{"formula": "orthorhombic Hf2WTiO8", "sg": "No. 71", "xc": "r2SCAN", "cell length a [Å]": 6.297, "lattice parameter b [Å]": 6.685, "unit-cell parameter c [Å]": 6.711, "volumetric mass density [g/cm^3]": 8.426, "mean nearest-neighbour distance [Å]": 1.999, "closest atom–atom distance [Å]": 1.983}
{"formula": "2H-gallium monophosphide", "case": "Ca_Ga, site fraction 1/18", "xc": "r2SCAN", "cell length a [Å]": 3.875, "unit-cell parameter c [Å]": 6.398, "average of the 4 shortest interatomic distances from the doping site [Å]": 2.686, "relative change in mean atomic volume [%]": 2.698}
{"formula": "triclinic InAl9Sb10", "sg": "No. 1", "xc": "r2SCAN", "cell length a [Å]": 4.403, "lattice parameter b [Å]": 7.608, "unit-cell parameter c [Å]": 18.08}
{"formula": "tetragonal TiNbAl2", "sg": "No. 119", "case": "Sn_Al (site 1 of 2), site fraction 1/18", "xc": "r2SCAN", "cell length a [Å]": 3.884, "unit-cell parameter c [Å]": 8.810, "average of the 12 shortest interatomic distances from the doping site [Å]": 2.919, "relative change in mean atomic volume [%]": 1.010}
{"formula": "zinc blende aluminium antimonide", "case": "Cr_Al, site fraction 1/16", "xc": "r2SCAN", "cell length a [Å]": 6.179, "average of the 4 shortest interatomic distances from the doping site [Å]": 2.685, "relative change in mean atomic volume [%]": 0.120}
{"formula": "rhombohedral SrCu2Sn", "sg": "No. 166", "xc": "r2SCAN", "cell length a [Å]": 4.466, "unit-cell parameter c [Å]": 15.87, "volumetric mass density [g/cm^3]": 6.059, "mean nearest-neighbour distance [Å]": 2.719, "closest atom–atom distance [Å]": 2.610}
{"formula": "CsY2F7", "sg": "Cmmm", "case": "O substituting for F (site 2 of 3), 1 in 21", "xc": "HSE06", "cell length a [Å]": 7.011, "lattice parameter b [Å]": 11.60, "unit-cell parameter c [Å]": 4.425, "average of the 2 shortest interatomic distances from the doping site [Å]": 2.276, "relative change in mean atomic volume [%]": 0.570}
{"formula": "trigonal Ta4WC2N3", "sg": "No. 156", "case": "Nb_Ta (site 2 of 4), site fraction 1/16", "xc": "r2SCAN", "cell length a [Å]": 2.953, "unit-cell parameter c [Å]": 14.37, "average of the 6 shortest interatomic distances from the doping site [Å]": 2.247, "relative change in mean atomic volume [%]": 0.042}
{"formula": "hexagonal Zr4AuSnC2", "sg": "No. 187", "case": "Pt_Au, site fraction 1/4", "xc": "r2SCAN", "cell length a [Å]": 3.360, "unit-cell parameter c [Å]": 14.27, "average of the 6 shortest interatomic distances from the doping site [Å]": 2.886, "relative change in mean atomic volume [%]": -0.612}
{"formula": "tetragonal NpIr2Si2", "sg": "No. 129", "xc": "PBEsol", "remark": "not the ground state", "cell length a [Å]": 4.080, "unit-cell parameter c [Å]": 9.817}
{"formula": "monoclinic Ru3Pt2Ag", "sg": "No. 8", "xc": "r2SCAN", "cell length a [Å]": 14.34, "lattice parameter b [Å]": 2.723, "unit-cell parameter c [Å]": 4.779, "volumetric mass density [g/cm^3]": 15.11, "mean nearest-neighbour distance [Å]": 2.635, "β angle of the conventional unit cell [°]": 109.3}
{"formula": "orthorhombic Ti3MoCo2Si3", "sg": "No. 38", "case": "Mn_Ti (site 2 of 2), site fraction 1/12", "xc": "r2SCAN", "cell length a [Å]": 3.455, "lattice parameter b [Å]": 10.74, "unit-cell parameter c [Å]": 6.519, "average of the 11 shortest interatomic distances from the doping site [Å]": 2.721, "relative change in mean atomic volume [%]": -0.336}